Simulation summary

* V$_{2}$ZnAg$_{2}$F$_{14}$ [C2/m]: PBE+U volume 13.7 Å³ per atom
* Pb$_{2}$AlCo$_{2}$ [P$\bar{3}$m1]: LDA volume 18.1 Å³ per atom